| formula | space group | case | theory | density of states within about 0.2 eV of the Fermi level [states/eV per atom] |
|---|---|---|---|---|
| ZnMoZrHf | P4mm | (110)-oriented surface, 9.5 Å thick layer | DFT-PBEsol | 0.988 |